Computed values

Formula, Symmetry, Functional, Remark, Electronic density of states near the Fermi level (within about 0.4 eV) [states/eV per atom]
Pt₃LiPd, No. 8, GGA-PBE, doubtful, 1.038